First-principles data

## P-AuBr, 2D sheet, layer count 3
r2SCAN+D3(BJ) results
cleaving energy: 0.28 J m-2

## NbWS2Se2 (Pm)
DFT-PBEsol results
electronic DOS in a window of about ±0.4 eV centered on the Fermi energy: 0.482 states/eV per atom

## HfZr5N8 (I-4)
DFT-PBE results
average volume per atom: 16.0 A^3/atom

## PbSnSSe (R3m), (11-20) face, 10.7 Å slab
r2SCAN+rVV10 results
γ_surf: 0.47 J m-2